Ca2Ir2GaSi in P4mm | HSE12+SOC | density of states within about 0.4 eV of the Fermi level 0.302 states/eV per atom
La4CoSnBi in P2_1/m | TM | density of states within about 0.4 eV of the Fermi level 0.669 states/eV per atom
Mn6CoPt in P4/mmm, nickel substituting for cobalt (Ni_Co), 1 in 4 | EV93 | density of states within about 0.4 eV of the Fermi level 1.330 states/eV per atom | spin polarisation near the Fermi level 8.93 % | net spin moment of the cell 15.32 μB | largest spin moment on one atom 2.112 μB
ordered Zr1.5Ti0.5NbSb in I4mm | WC | density of states within about 0.4 eV of the Fermi level 0.751 states/eV per atom
Rh2CuSi in Fm-3m, nickel substituting for copper (Ni_Cu), 1 in 8 | HSE12s | density of states within about 0.4 eV of the Fermi level 0.245 states/eV per atom | spin polarisation near the Fermi level -24.00 % | net spin moment of the cell 3.087 μB | largest spin moment on one atom 1.498 μB
Hf2Zn3Ga in Pmm2, Au substituting for Zn (next to 2 Ga and 1 Zn), 1 in 18 | DFT (r2SCAN) | density of states within about 0.4 eV of the Fermi level 0.426 states/eV per atom
Hf2WGa3 in R-3m | HISS | density of states within about 0.4 eV of the Fermi level 0.369 states/eV per atom | shear modulus (Hill average) 103.6 GPa | Young's modulus (Hill average) 257.6 GPa | elastic constant C11 281.2 GPa | elastic constant C12 96.87 GPa | elastic constant C13 110.3 GPa
HfTa7C8 in P2/m, neutral hafnium antisite on the tantalum site (Hf_Ta) (site 1 of 5), 32-atom cell | DFT-LDA | density of states within about 0.4 eV of the Fermi level 0.297 states/eV per atom
HfW2MoSi7As in Cmmm, far pair | r2SCAN-L | density of states within about 0.4 eV of the Fermi level 0.276 states/eV per atom
Mg2TiGa in P4/mmm, tantalum substituting for titanium (Ta_Ti), 1 in 8 | optB88-vdW | density of states within about 0.4 eV of the Fermi level 0.540 states/eV per atom
AgZnGa in P3m1 | r2SCAN+SOC (remark: doubtful) | density of states within about 0.4 eV of the Fermi level 0.322 states/eV per atom
Pd3PtIn4 in Im-3m | r2SCAN-L | density of states within about 0.4 eV of the Fermi level 0.348 states/eV per atom | energy of mixing from PdIn and PtIn in the Pm-3m structure -4.409 meV/atom